Simulation summary

Zn replacing Ga (ZnGa) in monoclinic Ga2O3 (Ga site with 4 O ligands, mean bond length 1.84 Å, net spin moment 2 μB when the charge is +1 and 1 μB when it is 0, metastable geometry at charge 0) was studied in r2SCAN (remark: one charge would lose its carrier to a band; such values missed their lab check), where its effective phonon energy (charge +1, along the +1/0 configuration coordinate) equals 24 meV, its relaxation energy (charge 0, from the geometry of charge +1) equals 0.74 eV, its Huang Rhys factor (charge 0, from the geometry of charge +1) equals 19, its effective phonon energy (charge 0, along the +1/0 configuration coordinate) equals 30 meV and its emission width at 0 K (electron capture at charge +1) equals 0.49 eV. anatase TiO2 with 1 Dy for Ti and 1 Ta for Ti in 16 formula units (lowest arrangement found, stress-free, space group P1) was studied in r2SCAN+rVV10 (remark: not checked against measurements; 4f levels left out), where its share of O in the valence band edge equals 0.96 and its share of Ti in the conduction band edge equals 0.95. A C atom (bonded to 3 H and C; one of 8 alike) of intact adsorbed Ti(OiPr)4 on bare NiSi(010), in the setting Pnma, whose b is the shortest axis (coverage 0.44 per nm²) was studied in r2SCAN ΔSCF on r2SCAN+rVV10 geometries (remark: its lab check passed, but had no case like this; the thin slab distorts; the surface is metastable, as it has a lower form; partly dissociated, with a bond stretched by over 18%), where its core-level C 1s binding energy (from the Fermi level, calibrated to one measured line) equals 285.30 eV. A C atom (in C9H21O3Ti; bonded to 3 H and C; one of 6 alike) of the adsorbed product of the step O-H* + Ti(OiPr)4 → O-Ti(OiPr)3* + iPrOH on hydroxylated monoclinic HfO2(001) surface (7.6 bridging OH/nm²) (coverage 0.95 × 10¹⁴ cm⁻²) was studied in r2SCAN on r2SCAN+rVV10 geometries (remark: the product may have lower forms), where its Bader charge of C (ground state) equals -0.02 e, its Bader charge of C (with the core hole, counting its charge) equals -1.13 e, its adsorbate's gain of Bader electrons with the core hole (which overstates the charge transfer) equals 0.12 and its range of the initial-state C 1s shifts over the like atoms (highest less lowest) equals 0.42 eV.